* tetragonal palladium silicide (Pd2Si) (space group P4/nmm), point defect Al_Si, 1 in 8: vdW-DF2 (remark: doubtful: it includes the strain energy of another functional's geometry) substitution energy E_sub -1.2 eV
* tetragonal Hf2Ni9As (space group P4/mmm), point defect Bi_As, 1 in 4: PBEsol substitution energy E_sub 1.5 eV
* Bi4Ta2O11 (space group P-1), S substituting for O (site 4 of 11), 1 in 22: HSE06 substitution energy E_sub 2.7 eV
* trigonal Zn3Se2Te (space group P3m1), point defect P_Se (site 1 of 2), 1 in 8: r2SCAN substitution energy E_sub 1.7 eV
* Sc10Ge3Te3 (space group P-62m), Zr substituting for Sc (next to 3 Ge, 10 Sc and 2 Te), 1 in 20: BLYP (remark: doubtful: it includes the strain energy of another functional's geometry) substitution energy E_sub 0.4 eV
* ZrMo2 Laves phase, point defect Ta_Zr, 1 in 8: LDA (remark: doubtful: it includes the strain energy of another functional's geometry) substitution energy E_sub 0.6 eV
* rhombohedral La4Ti3O12 (space group R-3), point defect Mn_Ti (site 2 of 2), 1 in 6: PBEsol substitution energy E_sub 4.3 eV
* orthorhombic Ga3AlNP3 (space group Pmm2), point defect In_Al, 1 in 4: HSE06 substitution energy E_sub 1.2 eV
* Ta2N (space group P-31m), Pb substituting for Ta, 1 in 18: PBEsol substitution energy E_sub 4.8 eV
* C15 TiCr2, point defect Mn_Cr, 1 in 16: TM substitution energy E_sub -0.4 eV
* orthorhombic AgCNS, point defect W_Ag, 1 in 8: AM05 (remark: doubtful: it includes the strain energy of another functional's geometry) substitution energy E_sub 3.5 eV
* C38-type manganese aluminum germanide, point defect Si_Mn, 1 in 8: r2SCAN+rVV10 (remark: doubtful: it includes the strain energy of another functional's geometry) substitution energy E_sub 1.8 eV
* double perovskite strontium aluminum niobate, point defect Ga_Al, 1 in 4: PBEsol substitution energy E_sub 3.2 eV
* orthorhombic LaCuHf2N4 (space group Cmcm), point defect P_N (next to 4 Hf), 1 in 16: r2SCAN (remark: doubtful: two programs disagree under PBEsol) substitution energy E_sub 1.8 eV
* MgV2O4 (space group I41/amd), Pt substituting for V, 1 in 8: vdW-DF-cx (remark: doubtful: it includes the strain energy of another functional's geometry) substitution energy E_sub 6.2 eV
* cubic Fe7InN2 (space group Fm-3m), point defect Ga_In, 1 in 4: r2SCAN substitution energy E_sub -0.7 eV
* monoclinic Ag2Zn3Al2 (space group C2/m), point defect Ga_Al, 1 in 8: HSE06 (remark: doubtful: it includes the strain energy of another functional's geometry) substitution energy E_sub 0.0 eV
* hexagonal Zn15In (space group P-6m2), point defect Sn_Zn (site 3 of 5), 1 in 45: HSE06 (remark: doubtful) substitution energy E_sub 0.9 eV
* cubic MgLaAgIn (space group F-43m), point defect Sn_In, 1 in 8: HSE06 substitution energy E_sub -0.3 eV
* monoclinic Mg7In2Ga2 (space group C2/m), point defect Cd_In, 1 in 6: r2SCAN substitution energy E_sub 0.0 eV
* tetragonal ZrAuAl2 (space group P4/mmm), point defect Pt_Au, 1 in 8: HSE06 substitution energy E_sub -1.1 eV
* 4Hc-tantalum diselenide, point defect Hf_Ta (site 1 of 2), 1 in 16: HSE06+D3(BJ) (remark: doubtful: it includes the strain energy of another functional's geometry) substitution energy E_sub -1.2 eV
* monoclinic Sc3Cu4Si4 (space group C2/m), point defect Pb_Si (3-fold site), 1 in 12: SevenNet-0 (machine-learned potential) substitution energy E_sub 1.7 eV
* monoclinic HfZrSn2S8 (space group C2/m), point defect As_S (next to 1 Hf, 1 Sn and 1 Zr), 1 in 32: r2SCAN+D3(BJ) (remark: doubtful: it includes the strain energy of another functional's geometry) substitution energy E_sub 2.7 eV